Simulation summary

At the r2SCAN+rVV10//rev-vdW-DF2 level, the step in which surface-bound Al(N(CH3)2)2 and IrCl(CO)3 react to leave Al(N(CH3)2)2Cl and Ir(CO)3 bound to the (110) face of IrAl terminated by aluminum and iridium (remark: the same calculation in rev-vdW-DF2 missed its lab check; a lower path, on which other bonds change too, may exist; only an estimate, as no saddle converged) shows an activation energy Ea (reference: reactants adsorbed separately) of 0.58 eV.

At the RPBE//rev-vdW-DF2 level, the reaction TiCl4* + SiCl3* → TiCl3* + SiCl4* on Si-terminated TiSi(210) (axes b < c < a) shows an activation energy Ea (reference: reactants adsorbed separately) of 2.06 eV.

At the RPBE//rev-vdW-DF2 level, the reaction CH2CO* + O* → CHCO* + OH* on Ni(111) shows an activation energy Ea (reference: reactants adsorbed separately) of 1.07 eV.

At the RPBE//rev-vdW-DF2 level, the reaction RuCl2(CO)3* + BH2* → RuCl(CO)3* + BH2Cl* on Ru(0001) (remark: only an estimate, as no saddle converged) shows an activation energy Ea (reference: reactants adsorbed separately) of 0.59 eV.

According to optB88-vdW//rev-vdW-DF2, N(CH3)2* + CH3OH* → HN(CH3)2* + CH3O* on W(110) (remark: the same calculation in rev-vdW-DF2 missed its lab check) has an activation energy Ea (reference: reactants adsorbed separately) of 0.43 eV.

According to rev-vdW-DF2, the elementary step CHCO* + O* → CCO* + OH* on Cu(111) (remark: this method missed its lab check) has an activation energy Ea (reference: reactants adsorbed separately) of 0.51 eV.

According to r2SCAN+rVV10//rev-vdW-DF2, the reaction Ti(N(CH3)2)2(NH2)(Cp)* + H* → Ti(N(CH3)2)(NH2)(Cp)* + HN(CH3)2* on N/Ti-terminated TiN(100) (remark: the same calculation in rev-vdW-DF2 missed its lab check) has an activation energy Ea (reference: reactants adsorbed separately) of 1.24 eV.

According to rev-vdW-DF2, the surface reaction C5H4(C2H5)* + O* → cyclo[C(CHCH3)CHCHCHCH]* + OH* on the (111) facet of Ir (remark: this method missed its lab check; the barrier may be too low, as DFT didn't follow the whole path) has an activation energy Ea (reference: reactants adsorbed separately) of 1.06 eV.

According to r2SCAN+rVV10//rev-vdW-DF2, the reaction Ta(CH3)F4* + H* → TaF4* + CH4* on Al-terminated Al3Ta(110) (remark: the same calculation in rev-vdW-DF2 missed its lab check; a lower minimum lies just before the saddle) has an activation energy Ea (reference: reactants adsorbed separately) of 0.48 eV.

At the r2SCAN+rVV10//rev-vdW-DF2 level, the elementary step CH3CH2C(O)CHCHCHCH* + O* → CH3CH2C(O)CCHCHCH* + OH* on Co(0001) (remark: the same calculation in rev-vdW-DF2 missed its lab check; its magnetic state may differ from rev-vdW-DF2's) shows an activation energy Ea (reference: reactants adsorbed separately) of 1.46 eV.

According to RPBE//rev-vdW-DF2, the reaction CoH* + H* → Co* + H2* on Al/Co-terminated CoAl(110) (remark: may include the slab's own magnetism; the program warned about an electronic state; probably too high; only an estimate, as no saddle converged; the top lies below the separated reactants or products) has an activation energy Ea (reference: reactants adsorbed separately) of 0.73 eV.

At the optB88-vdW//rev-vdW-DF2 level, the reaction SiBr* + H* → HBr* + Si* on Si-terminated tetragonal MoSi2(112) (remark: the same calculation in rev-vdW-DF2 missed its lab check; the surface itself rearranges) shows an activation energy Ea (reference: reactants adsorbed separately) of 1.35 eV.

According to optB88-vdW//rev-vdW-DF2, the reaction Al(CH3CH(CH2)CH3)2* + TiCpCl3* → Al(CH3CH(CH2)CH3)2Cl* + TiCpCl2* on Al-terminated Al3Ti(110) (remark: the same calculation in rev-vdW-DF2 missed its lab check; the program warned about an electronic state; a lower minimum lies just before the saddle; the top lies below the separated reactants or products) has an activation energy Ea (reference: reactants adsorbed separately) of -0.10 eV.

According to optB88-vdW//rev-vdW-DF2, NiCl2* + H* → NiCl* + HCl* over the Ni-terminated δ-Ni2Si (100) surface (cell axes b < a < c) (remark: the same calculation in rev-vdW-DF2 missed its lab check; the saddle has no imaginary mode on a rigid slab) has an activation energy Ea (reference: reactants adsorbed separately) of 1.16 eV.

At the RPBE//rev-vdW-DF2 level, the reaction SiF* + H* → HF* + Si* on Ni/Si-terminated NiSi(010) (axes b < a < c) shows an activation energy Ea (reference: reactants adsorbed separately) of 2.25 eV.

According to optB88-vdW//rev-vdW-DF2, the elementary step acac* + HCOOH* -> Hacac* + HCOO* on the Mo(321) surface (Hacac: acetylacetone (enol), acac: acetylacetonate) (remark: the same calculation in rev-vdW-DF2 missed its lab check; the barrier may be too low, as DFT didn't follow the whole path) has an activation energy Ea (reference: reactants adsorbed separately) of 0.97 eV.